DFT results

Ru(0001), with a full layer of H in fcc hollows, reaction HfCp(NMe2)3 → Hf(C5H5)(NMe2)2* + NMe2* (HfCp(NMe2)3 = (cyclopentadienyl)tris(dimethylamido)hafnium), 1.01 nm² cell, gas at 10 Pa by transition-state theory on r2SCAN+rVV10 (remark: this method missed its lab check on sticking probabilities; a lower path may exist; a lower, reacted state exists; another reaction may be faster; crowded by its periodic images; with estimated vibrations) => log₁₀ of the Arrhenius prefactor for the surface reaction starting from the adsorbed state, in s⁻¹, at 250 °C 13.3, common logarithm of the forward reaction rate coefficient (per second, from the adsorbed state) at 250 °C -6.4
a-Si3N4 with an areal density of 4.3 per nm² for NH2 and 4.3 per nm² for NH, reaction CoCp(CO)2 → CoC7H5O2* (in which the surface's Si-N bond parts; CoCp(CO)2 = dicarbonyl(cyclopentadienyl)cobalt), at a gas pressure of 10 Pa, in a 1.16 nm² simulation cell by transition-state theory on r2SCAN+rVV10 (remark: this method missed its lab check on sticking probabilities; its edge-sharing tetrahedra may be unusually reactive; one patch of a glass that a learned potential made; the slab has a lower form; with estimated vibrations) => log₁₀ of the Arrhenius prefactor for the surface reaction starting from the adsorbed state, in s⁻¹, at 250 °C 10.7, common logarithm of the forward reaction rate coefficient (per second, from the adsorbed state) at 250 °C -4.0
methylated amorphous SiO2 with 2.8 Si-CH3/nm² and 1.4 OH/nm² (model of SiOCH), reaction O-H* + RuCpEt(CO)2 → O-Ru(C5H5)(CO)2* + C2H6 (RuCpEt(CO)2 = dicarbonyl(cyclopentadienyl)(ethyl)ruthenium), at a gas pressure of 10 Pa, in a 1.45 nm² simulation cell by transition-state theory on r2SCAN+rVV10 (remark: this method missed its lab check on sticking probabilities; a lower path may exist; one patch of a glass that a learned potential made; the slab may have a lower form; with estimated vibrations) => log₁₀ of the Arrhenius prefactor for the surface reaction starting from the adsorbed state, in s⁻¹, at 250 °C 13.1, common logarithm of the forward reaction rate coefficient (per second, from the adsorbed state) at 250 °C -1.5
pristine W(110), reaction Si(OH)(OtBu)3 → Si(OtBu)3* + OH* (Si(OH)(OtBu)3 = tris(tert-butoxy)(hydroxy)silane), at a gas pressure of 10 Pa, in a 1.13 nm² simulation cell by transition-state theory on r2SCAN+rVV10 (remark: this method missed its lab check on sticking probabilities; crowded by its periodic images; the adsorbed molecule has a nearly broken bond; the saddle may be that of another motion) => log₁₀ of the Arrhenius prefactor for the surface reaction starting from the adsorbed state, in s⁻¹, at 250 °C 12.8, common logarithm of the forward reaction rate coefficient (per second, from the adsorbed state) at 250 °C 11.9
O-covered TiN(111) (1 ML O in the sites the next N layer would occupy), 1/3 of the O carrying H, reaction O-H* + HfCp2Cl2 → O-Hf(C5H5)Cl2* + CpH (HfCp2Cl2 = dichlorobis(cyclopentadienyl)hafnium), at a gas pressure of 10 Pa, in a 0.93 nm² simulation cell by transition-state theory on r2SCAN+rVV10 (remark: this method missed its lab check on sticking probabilities; a structure isn't fully relaxed; the path was followed in a higher electronic state; with estimated vibrations) => log₁₀ of the Arrhenius prefactor for the surface reaction starting from the adsorbed state, in s⁻¹, at 250 °C 11.3, common logarithm of the forward reaction rate coefficient (per second, from the adsorbed state) at 250 °C -5.1
a-Al2O3 with an OH site density of 7.2 sites/nm², reaction MoCl5 → MoCl4* + Cl* at a full inhibitor layer of 1-octanethiol (bound by OctSH + OH* → C8H17S* + H2O; 4.5 per nm²), at a gas pressure of 10 Pa, in a 1.11 nm² simulation cell by transition-state theory on r2SCAN+rVV10 (remark: not checked against measurements; from a constrained structure, not a true saddle; one patch of a glass that a learned potential made; the slab has a lower form; with estimated vibrations) => log₁₀ of the Arrhenius prefactor for the surface reaction starting from the adsorbed state, in s⁻¹, at 400 °C 10.3, common logarithm of the forward reaction rate coefficient (per second, from the adsorbed state) at 400 °C -11.0
a-HfO2 with an OH site density of 6.7 sites/nm², reaction [C2H5O]* + Ru(EtCp)2 → EtCp* + [C2H5O]Ru(EtCp) (Ru(EtCp)2 = bis(ethylcyclopentadienyl)ruthenium) at a full inhibitor layer of ethanol (bound by EtOH + OH* → C2H5O* + H2O; 5.9 per nm²), less one molecule per cell,, at a gas pressure of 10 Pa, in a 1.19 nm² simulation cell by transition-state theory on r2SCAN+rVV10 (remark: not checked against measurements; from a constrained structure, not a true saddle; one patch of a glass that a learned potential made; with estimated vibrations) => log₁₀ of the Arrhenius prefactor for the surface reaction starting from the adsorbed state, in s⁻¹, at 250 °C 12.5, common logarithm of the forward reaction rate coefficient (per second, from the adsorbed state) at 250 °C -39.7
Cu2O(100) surface bearing 5.6 bridging OH groups per nm², representing the native oxide of copper, reaction O-H* + Hf(NMe2)4 → O-Hf(NMe2)3* + HNMe2 (Hf(NMe2)4 = tetrakis(dimethylamido)hafnium) at a full inhibitor layer of aniline (bound by aniline + OH* → C6H6N* + H2O; 4.2 per nm²), at a gas pressure of 10 Pa, in a 1.43 nm² simulation cell by transition-state theory on r2SCAN+rVV10 (remark: not checked against measurements; from a constrained structure, not a true saddle; with estimated vibrations) => log₁₀ of the Arrhenius prefactor for the surface reaction starting from the adsorbed state, in s⁻¹, at 250 °C 9.9, common logarithm of the forward reaction rate coefficient (per second, from the adsorbed state) at 250 °C -31.9
pristine Mo(110), reaction Ru(EtCp)2 → Ru(EtCp)* + EtCp* (Ru(EtCp)2 = bis(ethylcyclopentadienyl)ruthenium) at a full inhibitor layer of pyridine (bound by pyridine → C5H4N* + ½ H2; 4.6 per nm²), at a gas pressure of 10 Pa, in a 1.54 nm² simulation cell by transition-state theory on r2SCAN+rVV10 (remark: not checked against measurements; from a constrained structure, not a true saddle; with estimated vibrations) => log₁₀ of the Arrhenius prefactor for the surface reaction starting from the adsorbed state, in s⁻¹, at 250 °C 12.9, common logarithm of the forward reaction rate coefficient (per second, from the adsorbed state) at 250 °C -53.1
Si(100)-(2×1), with one H on each dimer atom, reaction BCl3 → BCl2* + Cl*, 1.18 nm² cell, gas at 10 Pa by transition-state theory on r2SCAN+rVV10 (remark: this method missed its lab check on sticking probabilities; with estimated vibrations) => log₁₀ of the Arrhenius prefactor for the surface reaction starting from the adsorbed state, in s⁻¹, at 250 °C 11.6, common logarithm of the forward reaction rate coefficient (per second, from the adsorbed state) at 250 °C -6.9
hydroxylated monoclinic ZrO2(-111), with 4.5 bridging OH per nm², reaction O-H* + Hf(NMe2)4 → O-Hf(NMe2)3* + HNMe2 (Hf(NMe2)4 = tetrakis(dimethylamido)hafnium) at a full inhibitor layer of butylphosphonic acid (bound by BuPO3H2 + OH* → PC4H10O3* + H2O; 4.5 per nm²), less one molecule per cell,, 1.33 nm² cell, gas at 10 Pa by transition-state theory on r2SCAN+rVV10 (remark: not checked against measurements; a higher saddle may lie on the way; an unconfirmed saddle; the reference layer relaxed to a lower form; with estimated vibrations) => log₁₀ of the Arrhenius prefactor for the surface reaction starting from the adsorbed state, in s⁻¹, at 250 °C 7.1, common logarithm of the forward reaction rate coefficient (per second, from the adsorbed state) at 250 °C -8.4
a-TiO2 with an OH site density of 4.1 sites/nm², reaction HfCp(OMe)3 → Hf(C5H5)(OMe)2* + OMe* (HfCp(OMe)3 = (cyclopentadienyl)trimethoxohafnium), at a gas pressure of 10 Pa, in a 1.46 nm² simulation cell by transition-state theory on r2SCAN+rVV10 (remark: this method missed its lab check on sticking probabilities; one patch of a glass that a learned potential made; the saddle may be that of another motion; with estimated vibrations) => log₁₀ of the Arrhenius prefactor for the surface reaction starting from the adsorbed state, in s⁻¹, at 250 °C 14.0, common logarithm of the forward reaction rate coefficient (per second, from the adsorbed state) at 250 °C 7.6
a-Ta2O5 with an OH site density of 4.7 sites/nm², reaction O-H* + Mo(NtBu)2(NMe2)2 → O-Mo(NtBu)(NHtBu)(NMe2)2* (Mo(NtBu)2(NMe2)2 = bis(tert-butylimido)bis(dimethylamido)molybdenum), at a gas pressure of 10 Pa, in a 1.27 nm² simulation cell by transition-state theory on r2SCAN+rVV10 (remark: this method missed its lab check on sticking probabilities; a lower, reacted state exists; crowded by its periodic images; one patch of a glass that a learned potential made; the slab has a lower form; with estimated vibrations) => log₁₀ of the Arrhenius prefactor for the surface reaction starting from the adsorbed state, in s⁻¹, at 250 °C 13.1, common logarithm of the forward reaction rate coefficient (per second, from the adsorbed state) at 250 °C 7.1